Y5RhPt2 (space group Pbam, no. 55)
functional: r2SCAN
colour CIELAB (L*): 77
colour CIELAB (a*): -3
colour CIELAB (b*): 19
colour CIELAB (C*): 19

YPd4CuAl2 (space group R-3m, no. 166)
functional: r2SCAN
colour CIELAB (L*): 79
colour CIELAB (a*): 5
colour CIELAB (b*): 6
colour CIELAB (C*): 8

Sc5Ir4Ga (space group P4/mmm, no. 123)
functional: r2SCAN
colour CIELAB (L*): 77
colour CIELAB (a*): 4
colour CIELAB (b*): 14
colour CIELAB (C*): 15

Ni3Ge2 (space group R-3m, no. 166)
functional: r2SCAN
colour CIELAB (L*): 82
colour CIELAB (a*): 2
colour CIELAB (b*): 11
colour CIELAB (C*): 12